Simulation summary

At the DFT-LDA level, a neutral V_Te center (next to 1 Bi, 3 In and 2 Sb) in In₂BiSbTe₄ in P2/m (32-atom cell, from the pure elements) (remark: doubtful) shows an E_form of 0.96 eV.
According to rev-vdW-DF2, a neutral Ti_Nb center (next to 4 Nb and 10 Ti) in Ti₅Nb₅Mo₂ in C2/m (36-atom cell, from the pure elements) (remark: doubtful: it includes the strain energy of another functional's geometry) has an E_form of 0.11 eV.
At the LAK level, a neutral V_Mg center in β-magnesium silicide (48-atom cell, Si-rich) (remark: doubtful) shows an E_form of 1.84 eV.
According to hybrid DFT (HSE06), a neutral V_O center (next to 2 Zn) in Sr₂ZnO₃ in Immm (30-atom cell, from the pure elements) has an E_form of 4.41 eV.
According to DFT (PBEsol), a neutral V_Mo center in NbMoO₄ in I-4m2 (30-atom cell, from the pure elements) has an E_form of 1.79 eV.
At the PET-OMat-S (machine-learned potential) level, a neutral V_Se center (site 3 of 3) in Ga₂SeS in Cm (36-atom cell, from the pure elements) (remark: doubtful: it includes the strain energy of another functional's geometry) shows an E_form of 2.13 eV.
According to SevenNet-0 (machine-learned potential), a neutral Se vacancy (site 1 of 5) in a sheet of Hf2TaSSe5 (27-atom cell, from the pure elements) has an E_form of 2.43 eV.
At the DFT (PBEsol) level, a neutral V_In center (site 2 of 3) in Cu₂In₃Ga in P-4m2 (24-atom cell, from the pure elements) (remark: doubtful) shows an E_form of 1.25 eV.
At the PET-OMat-S (machine-learned potential) level, a neutral Cu vacancy (4-fold site) in CaCu2P2 in P4/nmm (30-atom cell, from the pure elements) shows an E_form of 0.90 eV.
At the DFT-LDA level, a neutral Bᵢ center in Ag₄Al₃ in P1 (28-atom cell, Al-rich) (remark: doubtful: it includes the strain energy of another functional's geometry) shows an E_form of 0.70 eV.
At the r2SCAN+D4 level, a neutral V_S center in barium zinc oxysulfide in Pca2₁ (32-atom cell, from the pure elements) (remark: doubtful: it includes the strain energy of another functional's geometry) shows an E_form of 3.93 eV.
At the hybrid DFT (HSE06) level, a neutral V_P center (site 1 of 3) in CuGe₂P₃ in Cc (36-atom cell, from the pure elements) (remark: doubtful: it includes the strain energy of another functional's geometry) shows an E_form of 1.49 eV.
At the DFT (PBEsol) level, a neutral V_Co center in CoAgCu₆ in P4/mmm (32-atom cell, from the pure elements) shows an E_form of 0.70 eV.
According to hybrid DFT (HSE06), a neutral V_P center (site 3 of 4) in TaNbP₂ in C2 (36-atom cell, from the pure elements) (remark: doubtful: it includes the strain energy of another functional's geometry) has an E_form of 4.74 eV.
At the DFT (PBEsol) level, a neutral V_P center in a sheet of CaPS₃ (40-atom cell, from the pure elements) shows an E_form of 3.82 eV.
At the DFT (PBEsol) level, a neutral Hf-on-Cr antisite in HfTiCr4 in F-43m (24-atom cell, from the pure elements) shows an E_form of 1.61 eV.